DFT results

* tetragonal Ti₅WV₄ (P4/mmm), pressure: 4 GPa: MACE-MPA-0 (machine-learned potential) bulk modulus B 134 GPa
* Ag3Cd2SbO6 (C2/m): PBEsol atomic volume 14.9 Å^3/atom
* orthorhombic Zr₃Nb₃Ir₂ (Pmm2): r2SCAN+D3(BJ)-ATM+SOC electronic density of states near the Fermi level (within about 0.2 eV) 0.790 states/eV per atom
* orthorhombic SrV₁₀O₁₅ (Cmce): optB88-vdW highest spin magnetic moment among all atomic sites 1.538 Bohr magnetons